DFT results

* W2GaGeSi2 (Aem2), (100) surface: r2SCAN WF 4.2 eV
* FePt2 (I4/mmm), (103) surface: r2SCAN WF 5.2 eV
* hexagonal Mg2Zn (P63/mmc), (10-11) surface: r2SCAN WF 3.7 eV
* orthorhombic PtSi (Pnma), (210) surface: r2SCAN WF 5.2 eV [experiment: PtSi (Pnma): work function 4.97 eV]
* trigonal RuIr2Zn9 (P-3m1), (0001) surface: r2SCAN WF 4.2 eV
* orthorhombic Sc2PtAs (Cmcm), (010) surface: r2SCAN WF 4.4 eV
* orthorhombic Sc4GeS2 (Cmcm), (130) surface: r2SCAN WF 3.5 eV
* hexagonal ThOsAlH2 (P63/mmc), (0001) surface: r2SCAN WF 2.4 eV
* hexagonal Zr3Os3BP2 (P-62m), (10-11) surface: PBEsol WF 4.0 eV
* hexagonal LaNi2Zn3 (P6/mmm), (11-21) surface, NSP calculation: r2SCAN WF 3.5 eV
* CsK7 (Fm-3m), (110) surface: r2SCAN WF 2.2 eV
* Ti2C (I41/amd), (100) surface: r2SCAN WF 3.7 eV
* hexagonal CdScHf2N2 (P63/mmc), (10-10) surface: LDA WF 3.9 eV
* tetragonal Nb4BS4 (I4/mcm), (100) surface: r2SCAN WF 5.7 eV
* cubic Ni3AuN (Pm-3m), (111) surface: PBEsol WF 5.5 eV
* tetragonal Ti3Si2 (P4/mbm), (211) surface: r2SCAN WF 4.0 eV
* hexagonal Ti4AlC3 (P63/mmc), (10-12) surface: r2SCAN WF 3.5 eV
* cubic LiTaIr2 (Fm-3m), (331) surface: r2SCAN WF 4.2 eV
* ScFeOs2Al2 (P-3m1), (0001) surface: r2SCAN WF 4.5 eV
* orthorhombic ZrSn2 (Cmcm), (061) surface: r2SCAN WF 4.2 eV
* tetragonal Hf2TiSi2 (P4/mbm), (100) surface: r2SCAN WF 3.8 eV
* RuB (P-6m2), (11-21) surface: r2SCAN WF 4.5 eV
* Mo9Zn7Al20 (C2/m), (100) surface: r2SCAN WF 4.5 eV
* NaLa7Zr6N14 (R-3), (10-11) surface: r2SCAN WF 2.1 eV